Sr4Te2BrCl3 [Cm, No. 8] was studied in DFT-PBEsol, where its static ε_r equals 9.4.
Within r²SCAN+D3(BJ)-ATM, Cs2Rb2BeAsP [R3m, No. 160] (+2.25% (0001) biaxial strain) is found to have a static ε_r of 8.6.